PBEsol predicts that Fe3IrPt3Ni [P2/m] has an average Ir-site bond length (12 nearest neighbors) of 2.697 Å.

PBEsol gives Al₃Ir [C2/m, monoclinic] an average Ir-site bond length (12 nearest neighbors) of 2.725 Å.